## non-crystalline SiO2 with 4.1 surface OH groups per square nanometer, reaction O-H* + Ru(EtCp)2 → O-Ru(EtCp)* + EtCpH (Ru(EtCp)2 = bis(ethylcyclopentadienyl)ruthenium) at a full inhibitor layer of dichlorodimethylsilane (bound by SiMe2Cl2 + H* → SiC2H6Cl* + HCl; 2.8 per nm²), less one molecule per cell,, slab cell with a surface area of 1.45 nm²
optB88-vdW//r2SCAN+rVV10 results
remark: not checked against measurements; one patch of a glass that a learned potential made; the slab has a lower form
apparent activation energy relative to the separated reactants: 1.23 eV
activation barrier from the adsorbed state: 2.38 eV
reaction energy with the products still adsorbed, referenced to the separated reactants: 0.64 eV
reaction energy from the separated reactants to the separated products: 1.54 eV

## O interstitial in amorphous InGaZnO4 (cooling rate 3 K/ps), site with a peroxide configuration at q = 0, O–Zn = 2.05 Å and O–In = 2.24, 2.26 Å on one O, O–In = 2.13, 2.17 Å on the other
DFT-r2SCAN results
remark: a learned potential made the glass; not checked against measurements, and a related check on crystals missed; a single hole may be bound too weakly; one site in one model; includes a lasting rearrangement of the glass
U_eff: -0.52 eV

## bare α-Al2O3(0001), F atom (in CF; bonded to C) of reacted CF2 (split into CF (on Al and O) and F (on Al)), coverage 0.73 per nm²
HSE06 ΔSCF on r2SCAN+rVV10 geometries results
remark: not checked against measurements; other products may be lower
EB(F 1s) − EB(F 1s, F bonded to C in CF2 gas): -2.74 eV

## zircon-type hafnium(IV) silicate, H_i–F_O pair, charge 0, atom: F with 1 Si at 2.10 Å, 2 Hf at 2.17 to 2.25 Å and 6 O at 2.35 to 2.72 Å, part of the defect
DFT-r2SCAN results
F Bader charge q (ground state): -0.81 e

## loss of the cyclic C(CH2)CHCHCHCH ligand from adsorbed Ru(cyclo-C(CH2)CHCHCHCH) to the Ru(0001) surface, leaving Ru*
RPBE//rev-vdW-DF2 results
remark: this method puts whole depositions too far uphill
reaction energy at infinite separation of the adsorbed species: -0.16 eV

## gadolinium- and scandium-doped Pca2_1 HfO2 with the two dopants on 3.12% and 3.12% of the cation sites respectively and 1.56% of the O sites vacant for charge compensation, zero pressure, single Hf30GdScO63 SQS realization, uniform (no nucleation or domain walls) switching via Pbcm with through-plane O displacement past the cations
DFT-PBEsol results
remark: the same calculation in r2SCAN+rVV10 missed its lab check; real films switch at far lower fields
intrinsic coercive field from max. dE/dP along the path, forward switching: 18.4 MV/cm
ideal coercive field from the steepest point of the switching energy profile, backward: 18.5 MV/cm

## amorphous In-Zn-O with In:Zn = 1:2, In atom (bonded to 5 O at 2.10 to 2.30 Å), melt-quench model no. 1, without defects
HSE06 on r2SCAN geometries results
remark: such values missed their lab check, which had only other elements; a learned potential made the glass
nuclear quadrupole interaction constant C_Q(¹¹⁵In): -264 MHz

## near-interfacial V_O defect with one Cl atom added, a-HfO2 on a-InGaZn4O7, 0.2 Å deep in a-HfO2, measured from interface 1
HISS results
remark: one site in one model; includes a wider rearrangement of the stack; not checked against measurements
detachment energy of chlorine as a free atom, with the charge state staying at +1: 4.47 eV

## bare, unpassivated (110) RuAl, surface Ru atom (bonded to 6 Al and 4 Ru, and to 2 C and Co of the adsorbate; 0.2 Å above the adsorbate-free surface's top heavy atom) beside intact adsorbed dicobalt hexacarbonyl tert-butylacetylene, θ = 1.00 nm⁻²
r2SCAN+rVV10 results
remark: at best metastable, as a reacted form is lower
distance from Ru to its nearest bonded Al neighbour: 2.59 Å
d_max(Ru–Al): 2.74 Å
minimum bond distance r_min(Ru–Ru): 2.91 Å
max. Ru-Ru bond distance: 3.12 Å
length of the shortest ruthenium–carbon bond to the adsorbate: 2.06 Å
longest Ru–C(ads) bond length: 2.10 Å

## gas-phase dissociation Rh(MeCp)(C2H4)⁺ → Rh(MeCp)⁺ + C2H4
ωB97M-V//ωB97X-D3(BJ) results
remark: not checked against measurements
dissociation energy at 0 K: 1.61 eV

## SiH2(OSiH3) + H channel of gas-phase (SiH3)2O dissociation
CCSD(T)//ωB97X-D3(BJ) results
remark: not checked against measurements
bond dissociation energy (BDE) at 0 K: 3.96 eV

## an isolated pair of neutral Si and In atoms, lowest electronic state found, spin-unrestricted
scalar-relativistic MP2 results
remark: unlike r2SCAN's
number of excess majority-spin electrons at a distance of 2 Å: 1

## SF6 adsorbed on bare NiAl(110), coverage 1.08 per nm², intact
r2SCAN+rVV10 results
remark: at best metastable, as a reacted form is lower in r2SCAN+rVV10
d_min(F_ads···Al_surf), nonbonded: 3.37 Å
largest change in S-F bond length on adsorption: 0.005 Å

## copper dialuminide [I4/mcm, no. 140], freestanding [110]-oriented nanowire, 0.62 nm in diameter,, modeled as a periodic Al12Cu6 cell of 18 atoms
RPBE on rescaled r2SCAN geometries results
remark: this method missed its lab check on elements' work functions; run without spin, though it may be magnetic
workfunction ϕ: 4.10 eV

## magnesium monoxide [Fm-3m, no. 225], C_O, charge +2, spin 1, about C2v symmetry, nucleus: O with 6 Mg at 2.08 to 2.14 Å, 3.27 Å from the atom with the most spin, mean of 4 alike
r2SCAN on HSE06 geometries results
remark: this charge is never the stable one; in a test radical the isotropic part was over 25% off the all-electron value
isotropic part of the ¹⁷O hyperfine tensor: -1.56 MHz
anisotropic part b of the ¹⁷O hyperfine interaction (A∥ = a_iso + 2b): -1.05 MHz

## IrBr(CO) + CO dissociation channel of the isolated IrBr(CO)2 molecule
ωB97M-V//ωB97X-D3(BJ) results
remark: not checked against measurements; includes a large, rough spin-orbit shift
bond dissociation energy (BDE) at 0 K: 2.24 eV

## the gas-phase dissociative ionization e⁻ + NEt2 → NEt⁺ (rearranged) + C2H5 + 2 e⁻, parent molecule: diethylaminyl radical
ωB97M-V//ωB97X-D3(BJ) results
remark: not checked against measurements
0 K thermochemical threshold energy: 10.02 eV

## amorphous In2O3, In atom (bonded to 5 O at 2.08 to 2.27 Å) (the lower in coupling of 2 such), defect-free, quenched sample 2
r2SCAN with semicore states results
remark: such values missed their lab check, which had only other elements; a learned potential made the glass
nuclear quadrupole interaction constant C_Q(¹¹⁵In): -185 MHz

## scandium trialuminide [Pm-3m, no. 221], Ti replacing Al at an intrinsic superlattice stacking fault with (111) fault plane, fault vector 1/3[-1-12]
DFT-r2SCAN results
remark: not checked against measurements
segregation energy at the site closest to the fault plane (negative = bound): -0.173 eV
change in fault energy per 1% of sites, estimated for a dilute random solid solution: -13.6 mJ/m²

## β-gallium sesquioxide [C2/m, no. 12], Si_Ga–C_O pair, lowest formation energy configuration for each q
DFT-HSE06 results
remark: its two charges lie on unlike sites or axes; not checked against measurements
(0/1-) charge transition level above the VBM: 3.58 eV
pressure coefficient of ε(0/-1) − EV: 23 meV/GPa
pressure dependence of the (0/-1) level depth below EC, d(EC − ET)/dP: 23 meV/GPa

## supported Ti_2 cluster on a single layer of WSe2, unreacted adsorbed state
rev-vdW-DF2 results
remark: the same calculation in r2SCAN+rVV10 missed its lab check
energy of the heaped or upright form less the flat-lying form: 0.77 eV

## W on Ta's site in amorphous TaN, mean over sites
DFT-r2SCAN results
remark: not checked against measurements; a learned potential made the glass; some hops don't start from their lowest state; some hops differ from the host atom's; sites were chosen for an easy hop of the host's atom
dopant–vacancy pair binding energy, adjacent Ta vacancy, positive if attractive: -0.24 eV
ΔQ relative to Ta self-diffusion (ΔEm − Eb, vacancy mechanism, Eb > 0 for attraction): 0.11 eV

## bimolecular gas-phase exchange SiCl4 + Al(C2H5)3 → SiCl3CH2CH3 + Al(C2H5)2Cl
r2SCAN-D4//ωB97X-D3(BJ) results
remark: not checked against measurements
ΔH of reaction at 298 K: -116.2 kJ mol⁻¹

## Ni_Mo defect in a free-standing 2H-MoSe2 monolayer
dielectric-dependent range-separated hybrid r2SCAN results
favoured charge state q for EF in the middle of the gap: 0.00 e
highest accessible stable charge state q: 1 e
minimum stable defect charge q_min: -2 e

## polar orthorhombic (Pca21) Hf0.5Zr0.5O2 with Sr on 3.12% of the cation sites and compensating vacancies on 1.56% of the O sites, (001) film at -1% biaxial strain, one quasi-random Zr16Hf15SrO63 cell, single domain, axis 1 the long one and 3 along the polarization as counted from fluorite
DFT-r2SCAN results
remark: not checked against measurements
elastic stiffness C11: 395 GPa
elastic stiffness C22: 382 GPa
elastic stiffness C33: 391 GPa
elastic stiffness C23: 132 GPa
elastic stiffness C13: 121 GPa
elastic stiffness C12: 162 GPa

## gas-phase dissociative electron attachment e⁻ + AlMe2(StBu) → AlMe2 + StBu⁻
PBE0-D3(BJ)//ωB97X-D3(BJ) results
remark: not checked against measurements
0 K thermochemical threshold energy: 1.93 eV

## amorphous SiO2 with one OH group to six Si (modelled as Si36O75H6), one CO2 molecule, at one cell's bottleneck, in a ring of 10 Si and 10 O atoms, centred 2.44 Å from the nearest atom of the undisturbed glass, closest contact C to O 2.59 Å
PBE0-D3(BJ) on r2SCAN+rVV10 geometries results
remark: not checked against measurements; the glass is a bond-switching model
activation energy for permeation, from the gas phase to the top of the easiest path through the glass: 0.35 eV
bottleneck energy of the easiest diffusion path through the glass, relative to the most stable site: 0.81 eV

## gas-phase reaction Al(C2H5)2Br → AlH(C2H5)Br + C2H4
ωB97M(2)//PBE0-D3(BJ) results
remark: the same calculation in ωB97M-V missed its lab check
molar reaction enthalpy at 298 K: 125.4 kJ mol⁻¹

## 2×1-reconstructed clean Ge(001) surface at −3.0% biaxial in-plane strain, neutral B atom on Ge's site, lateral cell area of 1.20 nm²
r2SCAN+rVV10 results
average bond length between a B atom in the sixth atomic layer and its host neighbors: 2.11 Å
mean length of the B atom's bonds to the host (in the ninth atomic layer): 2.12 Å

## gas-phase dissociative ionization e⁻ + GeCl(NMe2) → GeCl⁺ + NMe2 + 2 e⁻
CCSD(T)//ωB97X-D3(BJ) results
remark: not checked against measurements
0 K thermochemical threshold energy: 10.80 eV

## aqueous conversion of [Cu(OH)3(H2O)] (square planar, singlet) to [CuO(OH)(H2O)3] (square pyramidal, triplet), water in the balanced reaction taken as liquid
PBE0-D3(BJ)/SMD//B3LYP-D4 with no outer waters results
remark: not checked against measurements
standard Gibbs energy difference (products − reactants) at 25 °C: 39.7 kJ mol⁻¹

## gaseous AlH(SiMe3), name: hydrido(trimethylsilyl)aluminium
binary-encounter-Bethe (BEB) theory on Hartree-Fock orbitals with an ωB97M-V threshold results
remark: not checked against measurements
total ionisation cross section σ_ion for 8 eV electrons: 0.434 Å²
total ionisation cross section σ_ion for 10 eV electrons: 1.10 Å²
total ionisation cross section σ_ion for 12 eV electrons: 2.03 Å²
total ionisation cross section σ_ion for 15 eV electrons: 3.84 Å²
total ionisation cross section σ_ion for 20 eV electrons: 7.86 Å²
total ionisation cross section σ_ion for 30 eV electrons: 12.9 Å²